| formula | case | method | remark | energy relative to the monoclinic phase [meV per formula unit] |
|---|---|---|---|---|
| silicon-doped ZrO2, antipolar orthorhombic phase (Pbca), dopant concentration 12.5% of cation sites | σ = 0, single SQS configuration, Zr28Si4O64 | HSE06 on r2SCAN+rVV10 geometries | not checked against measurements; the monoclinic phase is strongly distorted; a more distorted form of the stress-free monoclinic phase is lower | 103.2 |
| tin-doped Hf0.5Zr0.5O2, antipolar orthorhombic phase (Pbca), dopant concentration 37.5% of cation sites | σ = 0, single SQS configuration, Sn12Hf10Zr10O64 | DFT (LDA) | not checked against measurements; the monoclinic phase is strongly distorted | 26.5 |
| tetragonal (P42/nmc) ZrO2 with Si on 12.5% of the cation sites, the dopants occupying adjacent cation planes in turn, normal to the c axis of the polar phase | fully relaxed Zr28Si4O64 supercell | DFT (LDA) | the same calculation in r2SCAN+rVV10 missed its lab check; the monoclinic phase is strongly distorted | -87.3 |
| antipolar orthorhombic (Pbca) HfO2 with Ge on 25% of the cation sites | stress-free, one quasi-random Hf24Ge8O64 cell | DFT-PBEsol | not checked against measurements; the monoclinic phase is strongly distorted | 130.5 |
| antipolar Pbca phase of Hf0.5Zr0.5O2 with Y and P substituted on 9.38% and 9.38% of the cation sites, respectively | σ = 0, single SQS configuration, Hf13Zr13Y3P3O64 | HSE06 on r2SCAN+rVV10 geometries | not checked against measurements; a more distorted form of the stress-free monoclinic phase is lower | 53.5 |
| tetragonal (P42/nmc) Hf0.5Zr0.5O2 doped with 37.5 at.% Ti (cation basis) | σ = 0, single SQS configuration, Ti12Hf10Zr10O64 | HSE06 on r2SCAN+rVV10 geometries | the same calculation in r2SCAN+rVV10 missed its lab check; the tetragonal cell is distorted, and is tetragonal only on average | 46.6 |
| antipolar orthorhombic (Pbca) HfO2 with Si on 12.5% of the cation sites, with the dopants clustered on neighbouring sites | stress-free, Hf28Si4O64 cell | HSE06 on r2SCAN+rVV10 geometries | not checked against measurements; the monoclinic phase is strongly distorted | 119.6 |
| lithium-doped tetragonal ZrO2 (space group P42/nmc) with Li on 6.25% of its cation sites and compensating vacancies on 4.69% of its O sites | σ = 0, single SQS configuration, Zr30Li2O61 | DFT (LDA) | the same calculation in r2SCAN+rVV10 missed its lab check; the tetragonal cell has distorted in this method | -23.6 |
| tetragonal (P42/nmc) ZrO2 with Gd on 12.5% of the cation sites, Ce on 6.25% of the cation sites and compensating vacancies on 3.12% of the O sites | stress-free, one quasi-random Zr26Gd4Ce2O62 cell | DFT (LDA) | the same calculation in r2SCAN+rVV10 missed its lab check | -67.0 |
| antipolar orthorhombic Pbca ZrO2 with a lanthanum cation fraction of 18.8% and a compensating oxygen-vacancy concentration of 4.69% of O sites | σ = 0, single SQS configuration, Zr26La6O61 | DFT-r2SCAN | not checked against measurements | -7.3 |
| Hf0.5Zr0.5O2 in the orthorhombic Pbcn structure with 18.8% Si substitution on the cation sublattice | σ = 0, single SQS configuration, Hf13Zr13Si6O64 | DFT-r2SCAN | not checked against measurements; the monoclinic phase is strongly distorted | 48.8 |